formula & space group & method & result \\
\hline
Ta₂VO₆ & P4₂/mnm, no. 136 & r²SCAN+U & Ta root mean square displacement (1D RMSD) at 298 K 0.067 Å; V root mean square displacement (1D RMSD) at 298 K 0.061 Å; O root mean square displacement (1D RMSD) at 298 K 0.074 Å \\
akimotoite (magnesium metasilicate) & R-3, no. 148 & DFT (r2SCAN) & √⟨u_c²⟩ of Mg at 298 K 0.066 Å; u_rms,⊥c(Mg, 298 K) 0.063 Å; √⟨u_c²⟩ of Si at 298 K 0.054 Å; u_rms,⊥c(Si, 298 K) 0.050 Å; √⟨u_c²⟩ of O at 298 K 0.062 Å; u_rms,⊥c(O, 298 K) 0.059 Å \\